We ran r²SCAN on an In atom (with a share of the trapped electrons; neighbours O at 2.10, 2.15, 2.20 and 2.30 Å; nearest metal In at 2.84 Å; 2.21 Å from the defect) at an O vacancy holding one H (charge -1; as H on metal; the missing O was bonded to 1 In, 1 Ga and 1 Zn; nearest metals Zn at 1.9 Å, Ga at 1.9 Å, In at 2.2 Å, Ga at 3.2 Å and In at 3.7 Å) in In-Ga-Zn oxide (amorphous, 3:2:1 metal atomic ratio) (remark: not checked against measurements; a learned potential made the glass; metals trap two of the electrons, and in HSE06 such forms are almost never as stable as charge +1; without the cell's charged background, about 0.2 eV higher per unit of positive charge; with the core hole its sign may differ) and found that its initial-state contribution to the In 1s binding energy shift from the average over In atoms in the defect-free film is 0.16 eV and its initial-state contribution to the In 1s binding energy shift, referenced to the same atom with no defect present is 0.32 eV.
When an In atom (bonded to 6 O; 3.98 Å from the defect) at interstitial H (charge -1; as H on metal; nearest metals Ga at 1.6 Å, Ga at 2.9 Å, In at 2.9 Å, In at 3.0 Å and Ga at 3.2 Å) in amorphous In-Ga oxide (In:Ga = 3:1) is calculated with r²SCAN (remark: not checked against measurements; a learned potential made the glass; usually not the lowest form at this charge; without the cell's charged background, about 0.2 eV higher per unit of positive charge; with the core hole its sign may differ), the initial-state contribution to the In 1s binding energy shift from the average over In atoms in the defect-free film is -0.45 eV and the initial-state contribution to the In 1s binding energy shift, referenced to the same atom with no defect present is -0.03 eV.